DFT-LDA run on Nb2W2S5TeSe2 [Pm], +3.38% shear strain between [010] and [100] finished: mean density of states in a window of roughly ±0.4 eV centred on E_F = 0.346 states/eV per atom
PBE+D3(BJ) run on VSSe [P3m1, #156], lattice fixed to that of NbSSe finished: mean density of states in a window of roughly ±0.4 eV centred on E_F = 0.488 states/eV per atom, spin polarization around the Fermi energy = -22.56 %, highest spin magnetic moment among all atomic sites = 0.931 Bohr magnetons
DFT (PBEsol) run on Cu2SnS3 [Cm], Cm order finished: mean density of states in a window of roughly ±0.4 eV centred on E_F = 0.353 states/eV per atom
PBE+D3(BJ) run on Hf3TiSe8 [C2/m, #12], +4.5% shear deformation between [100] and [010] finished: mean density of states in a window of roughly ±0.4 eV centred on E_F = 0.185 states/eV per atom, energy relative to the unstrained structure = 2.261 meV/atom, σ_shear = 0.682 GPa